Formula  Case  Functional  Remark  Result
an O vacancy in amorphous In-Ga-Zn oxide (In:Ga:Zn = 5:1:6)  162-atom sample no. 3  r²SCAN + transition-state theory  a learned potential made the glass; not checked against measurements; corrected for the glass's own relaxation  log10 of the defect's diffusivity in cm²/s (charge +2, at 100 °C) -22.9; log10 of the defect's diffusivity in cm²/s (charge +2, at 200 °C) -18.6; log10 of the defect's diffusivity in cm²/s (charge +2, at 300 °C) -15.8; log10 of the defect's diffusivity in cm²/s (charge +2, at 400 °C) -13.9
an adlayer of Me-amd on Cu(111)  0.9 nm² cell, Me-amd: N,N'-dimethylacetamidinate  rev-vdW-DF2  not checked against measurements  mean formation energy per adsorbate (1.1 per nm², against CH4(g), NH3(g) and H2(g)) 3.78 eV; mean formation energy per adsorbate (2.2 per nm², against CH4(g), NH3(g) and H2(g)) 3.74 eV; mean formation energy per adsorbate (3.3 per nm², against CH4(g), NH3(g) and H2(g)) 3.91 eV; mean formation energy per adsorbate (4.4 per nm², against CH4(g), NH3(g) and H2(g)) 4.50 eV
gaseous Ga2(C8H14BO)2(Me)4 (C8H14BO has SMILES [O-]B1C2CCCC1CCC2)  from the crystal with space group Ibam, 2 formula units per primitive cell  rev-vdW-DF2  -  dipole moment 0.00 D; mean Ga-O bond length 1.999 Å; mean Ga-C bond length 1.962 Å
the reaction Mo(PF3)2* → Mo(PF3)* + PF3* on Si-terminated hexagonal MoSi2(10-11)  -  optB88-vdW//rev-vdW-DF2  the same calculation in rev-vdW-DF2 missed its lab check; only an estimate, as no saddle converged  activation barrier from the adsorbed reactant 1.30 eV
polar orthorhombic (Pca21) Hf0.5Zr0.5O2 with Ge on 6.25% of the cation sites and uncompensated vacancies on 1.56% of the O sites  stress-free, one quasi-random Hf15Zr15Ge2O63 cell  HSE06  not checked against measurements  lattice constant a 5.277 Å; lattice constant b 5.031 Å; lattice constant c 5.078 Å
NH2 adsorbed on Si(100)-(2×1), with one NH2 and one H on each dimer, and every NH2 on the same side of the row  molecular adsorption, coverage 0.85 nm⁻²  r²SCAN+rVV10  at best metastable, as a reacted form is lower in r2SCAN+rVV10; a bond of the surface opens  shortest bond from adsorbate N to surface Si 1.73 Å; largest change in N-H bond length on adsorption -0.016 Å
gaseous AlH2⁺  singlet, cation of: aluminium dihydride  ωB97X-D3(BJ)  -  Al-H distance (center to ligand) 1.548 Å; H-Al-H angle 180 degrees
molybdenum thermal ALD on Mo(110), metal precursor Mo(CO)6, co-reactant 1,3-C6H8 (1,3-cyclohexadiene)  doses: 10 Pa for 2 s then 100 Pa for 10 s, with 5 s purges, chd: 1,3-cyclohexadiene  a mean-field microkinetic model on r²SCAN+rVV10//rev-vdW-DF2 (worse than guessing on published processes)  this model missed its lab check; the model has no sink for the precursor's carbon, so any that stays limits growth; saturation is unsure, as dense layers rebuild the surface; no growth of Mo, with solid MoC favoured; that may be false, as this functional puts deposition too far uphill; not yet steady  net Mo growth per cycle (100 °C) 0.0061 atoms/nm²
gaseous IrO4⁻  triplet, anion of: iridium tetroxide  r²SCAN-D4//ωB97X-D3(BJ)  the singlet is spin-contaminated, so the true gap is probably about twice this  electronic energy of the singlet relative to the triplet 0.23 eV
gaseous SnMe(vinyl)  name: methyl(vinyl)tin  CCSD(T)//ωB97X-D3(BJ)  not checked against measurements  vertical ionization energy 8.15 eV; adiabatic ionization energy 7.80 eV; vertical electron affinity 0.77 eV; adiabatic electron affinity 0.92 eV; anion vertical detachment energy 0.93 eV
Ge(111) with a monolayer of Cl (one on each outermost Ge atom)  etch step (*Ge)3GeCl + H2O(g) → (*Ge)2GeCl(OH) + *GeH (H2O breaking the Ge-Ge back bond), 1.25 nm² slab model  HSE06-D3(BJ)//r²SCAN+rVV10  not checked against measurements  adsorption energy before reaction (negative if bound) -0.12 eV; reaction energy (from the separated reactants to the product) 1.21 eV
wurtzite AlN with Mg on 16.7% of the cation sites and Si on 16.7% of the cation sites  (0001) film at -3% biaxial strain, one quasi-random Al32Mg8Si8N48 cell  r²SCAN+rVV10  not checked against measurements  longitudinal sound speed along c at open circuit 11.42 km/s